- GeTeSe (space group Immm): r2SCAN+rVV10 electrons per atom (filled shells, Ge 4s) 1.4, band centre from the Fermi level (filled shells, Ge 4s) -10.07 eV, electrons per atom (filled shells, Ge 4p) 2.3, electrons per atom (filled shells, Te 5s) 1.8, band centre from the Fermi level (filled shells, Te 5s) -11.51 eV, electrons per atom (filled shells, Te 5p) 4.1
- intermetallic TaZn2 (space group Fd-3m): r²SCAN electrons per atom (filled shells, Ta 5d) 4.6, band centre from the Fermi level (filled shells, Ta 5d) -1.68 eV, electrons per atom (filled shells, Zn 3d) 9.9, band centre from the Fermi level (filled shells, Zn 3d) -7.58 eV